DFT results

gas-phase adduct of Ta(NH₂)₃I₂ with NH₃ preceding protonolysis to Ta(NH₂)₄I and HI, S = 0 | ωB97X-D3(BJ) | ΔS(298 K, 1 bar) relative to separated reactants -146.2 J/(mol K) | Hirshfeld partial charge summed over the first reactant's atoms -0.24 e
pre-reaction complex of the gas-phase protolysis TaI₅ + CH₃CH(CH₃)OH → Ta(CH₃CH(CH₃)O)I4 + HI, S = 0 | ωB97M-V//ωB97X-D3(BJ) (remark: not checked against measurements) | enthalpy minus the summed enthalpies of the isolated reactants, all at 298 K -91.3 kJ mol⁻¹
CpRu(CO)2Et + SiH(CH₃)₃ → CpRu(CO)2H + Si(CH₂CH₃)(CH₃)₃ exchange in the gas phase | transition-state theory with Eckart tunneling on ωB97M-V//ωB97X-D3(BJ) (remark: not checked against measurements; part of the path wasn't followed, so the barrier may be higher) | log10 of the per-collision reaction probability at 100 °C in the high-pressure limit -32.8 | log10 of the per-collision reaction probability at 200 °C in the high-pressure limit -27.3 | log10 of the per-collision reaction probability at 300 °C in the high-pressure limit -23.6 | log10 of the per-collision reaction probability at 400 °C in the high-pressure limit -21.0
I adatom on Ir(111) precovered with 13.6 F atoms per nm², A = 1.03 nm² | RPBE//rev-vdW-DF2 (remark: the same calculation in rev-vdW-DF2 missed its lab check on clean surfaces) | adsorption energy E_ads (negative = bound) -1.73 eV | shift in adsorption energy vs. the clean surface (positive if weaker) 0.64 eV
wurtzite BeO in P63mc, interstitial Fe, in the growth that favours it most, with chemical potentials relative to the elements of 0 eV for Fe | r2SCAN with HSE06 band edges (remark: a lower state may be missing; an unsure finite-size correction; not checked against measurements) | defect formation energy at the valence band maximum (q = +4) -2.21 eV | defect formation energy at the valence band maximum (q = -3) 35.80 eV | defect formation energy at the valence band maximum (q = -4) 45.12 eV
cubic InP in F4̄3m, #216, P_In-Si_In associate, charge +2, spin 1/2, about Cs symmetry, nucleus: In with 4 P at 2.55 to 2.62 Å, 6.15 Å from the atom with the most spin | DD-PBE0 on HSE06 geometries (remark: the isotropic part lacks core polarization) | isotropic hyperfine coupling constant a_iso for ¹¹⁵In 110 MHz | axial component of the ¹¹⁵In hyperfine tensor, (A∥ − a_iso)/2 8.58 MHz
bare α-Al2O3(1-102), ordered monolayer of the thiol C8H18S (R-SH → RS* + H*, R = octyl, H* on a surface anion), 2.74 molecules per nm², 2 per cell | r2SCAN+rVV10 on rev-vdW-DF2 geometries (remark: not checked against measurements) | ΔE_rxn per molecule (vs uncoated surface + gas, negative if favourable) -2.04 eV
amorphous SiO₂ surface model (OH coverage = 4.1 nm⁻²), band of the Si-O stretch of OH bonded to Si (mixed with the bend of OH bonded to Si; motion of the slab's own bonds; the higher in wavenumber of 2 such; one mode per cell) at the reacting site after the step O-H* + SiCl4 → O-SiCl3* + HCl, simulation cell of 1.5 nm² | rev-vdW-DF2 (remark: one small patch, and a learned potential made the glass; the product may have lower forms) | mean length of the bonds involved in the stretch 1.644 Å
cubic BAs in F4̄3m, #216, Mgᵢ, q = +2 | r2SCAN + T-matrix (remark: not checked against measurements) | first (lowest) phonon-scattering resonance frequency, from phase shifts, whether sharp or broad 7.9 THz
initially bare Si(111), with adatoms and rest atoms (2×2), after adsorbing 7.8 HCl per nm², reaction HCl(g) → HCl(surface, split or whole), 1.53 nm² cell | HSE06//r2SCAN+rVV10 (remark: r2SCAN+rVV10 missed its lab check on metals; a rebuilt layer, which a real surface needn't reach) | average reaction energy from zero to this coverage -1.66 eV | ΔE_r averaged over the coverage interval starting at 5.9 nm⁻² and ending at this coverage -0.17 eV
initially unpassivated niobium (110) surface with hydrogen adsorbed to an areal density of 1.1 atoms/nm², reaction H(g) → H(surface), cell area 0.92 nm² | RPBE//r2SCAN+rVV10 (remark: r2SCAN+rVV10 missed its lab check) | average reaction energy from zero to this coverage -3.10 eV
adsorbate-free GaN(101̄0), band of the antisymmetric Ga-N stretch of N bonded to three Ga and Si (the higher in wavenumber of 2 such; one mode per cell) at the reacting site after the step SiMe3(NMe2) → SiMe3* + NMe2*, simulation cell of 1.0 nm² | r2SCAN+rVV10 (remark: not checked against measurements; the product may have lower forms) | per-cell infrared absorption intensity for light polarized normal to the surface 0.0 km/mol
wurtzite AlN in P63mc, Mn on Al's site, net spin 3 μB at charge +1 and 4 μB at charge 0 | HSE (remark: such values missed their lab check) | emission FWHM at 0 K for electron capture in charge state +1 0.64 eV
the reaction BH3* → BH2* + H* on Ru(0001) precovered with 3.1 Me-amd per nm², 1.59 nm² cell, Me-amd: N,N'-dimethylacetamidinate | RPBE//rev-vdW-DF2 (remark: any barrier to entering the layer is left out) | E_TS relative to the gas-phase reactant -1.55 eV
TiSi in Pnma, Pt migration by the vacancy mechanism, on Ti's site, paired with a vacancy of Ti, axes b < c < a | r²SCAN (remark: this method missed its lab check) | Q at fixed vacancy concentration 2.73 eV
Zr₂Al₂O₇ (amorphous), one H2 molecule, lowest-energy site in one cell, centered 2.08 Å from the nearest atom of the pristine glass, shortest contact H–O 1.94 Å | PBE0-D3(BJ) on r2SCAN+rVV10 geometries (remark: not checked against measurements; a learned potential made the glass; for the intact gas, which may also react with the glass) | solution energy (relative to the free gas, negative if bound) 0.27 eV
H_i defect in amorphous In-Ga-Sn oxide, cation ratio In:Ga:Sn = 4:1:1, 155-atom model no. 3 | r²SCAN (remark: a learned potential made the glass; not checked against measurements; the RPA puts such levels lower in energy; the trap may ionise in a larger cell) | E_c − E(+1/-1), lowest-energy site for each charge state -0.75 eV
InGaZnO₄ in P2/m, #10, W_In-v_Zn associate, cation-ordered structure, In site coordinated by 6 O, average distance 2.19 Å, total magnetic moment 1 μB for q = +2 and 0 μB for q = +1 | HSE06 + one-dimensional multiphonon theory (remark: the carrier changes its orbital on the way; such values missed their lab check badly, and real capture can be far faster) | hole-capture cross section of the +1 charge state at room temperature, direct multiphonon process 8.8e-21 cm² | hole-capture cross section of the +1 charge state at 150 K, direct multiphonon process 2e-23 cm² | hole-capture cross section of the +1 charge state at 450 K, direct multiphonon process 1.2e-19 cm² | hole capture coefficient C_p at room temperature by direct multiphonon capture, initial charge state +1 7.1e-14 cm³/s | E_a of the hole-capture cross-section σ_p(T) around 300 K (initial charge state q = +1) 0.19 eV
4H-SiC, Cl_C-Sc_Si associate, 4H structure, net charge 0, at the C position with 4 Si atoms 1.89 Å away and the Si position with 4 C atoms 1.88 to 1.89 Å away | r²SCAN | net Bader charge of one carbon atom located 3.6 Å from the centre of the defect -2.66 e | Si Bader charge averaged over 3 atoms located 3.7 Å from the center of the defect 2.71 e | net Bader charge of one carbon atom located 4.2 Å from the centre of the defect -2.73 e
6-atom Nb cluster on the Pt(111) surface, most stable structure located, not reacted with the substrate | GGA-PBEsol (remark: the same calculation in r2SCAN+rVV10 missed its lab check; the program warned about an electronic state) | per-atom atomization energy of the supported cluster, to free atoms and the bare surface 7.31 eV
freestanding ZrO₂ membrane with (001) faces and 6 cation layers, derived from the antipolar orthorhombic Pbca polymorph, orientation given for a 10.1 × 5.3 × 5.1 Å bulk cell, each surface with 2 NH in place of 2 O per 53 Å² | r2SCAN+rVV10 (remark: not checked against measurements) | bond length averaged over cation layer 1 as counted from each of the two surfaces 2.081 Å | bond length averaged over cation layer 2 as counted from each of the two surfaces 2.154 Å | bond length averaged over cation layer 3 as counted from each of the two surfaces 2.150 Å
In-Ga-Zn oxide (amorphous, 1:1:2 metal atomic ratio), O atom (bonded to 1 In, 1 Ga and 2 Zn; 3.69 Å from the defect) at interstitial H (charge +1; as a hydroxyl; nearest metals In at 2.7 Å, In at 2.8 Å, Zn at 2.9 Å, Zn at 2.9 Å and Ga at 3.1 Å) | r²SCAN (remark: not checked against measurements; a learned potential made the glass; without the cell's charged background, about 0.2 eV higher per unit of positive charge; with the core hole its sign may differ) | initial-state ΔBE(O 1s) vs. the O mean in the defect-free film -0.30 eV | initial-state chemical shift of the O 1s XPS binding energy from the same atom's defect-free value 0.00 eV
carbon-doped GaAlAs₂ (P-4m2) with [C_Al] = 1.4×10²¹ cm⁻³ (12.5% of that sublattice), ordered alloy, periodic dopants in charge state q = 0, undoped lattice parameters from r2SCAN, w/o SOC | HSE06 on r2SCAN geometries (remark: not checked against measurements) | calculated average energy above E_v of the dopant-induced gap band in the minority-spin channel 1.65 eV | calculated low-energy edge of the spin-minority impurity band (IB) in the forbidden gap, measured from the VB top 1.03 eV | calculated upper edge of the minority-spin impurity band in the gap, measured from the valence band maximum 1.81 eV | in-gap impurity band (IB) occupancy for minority spin 25 % | projection of the spin-down (minority) in-gap impurity band onto the C atom 20 % | percentage of the dopant-induced minority-spin band in the gap residing on the atoms next to carbon 36 %
ordinary Si-Si bond with an additional nitrogen atom close to the interface between SiO₂ and Si₀.₇₅Ge₀.₂₅(001) coherently strained to Si, within Si₀.₇₅Ge₀.₂₅, 1.6 Å from interface no. 1 | HSE (remark: one site in one model; a metastable level; its rebonding leaves an atom further out short of a bond; this method missed its lab check) | thermodynamic charge transition level ε(0/-1) referenced to the Si₀.₇₅Ge₀.₂₅ valence band maximum 0.46 eV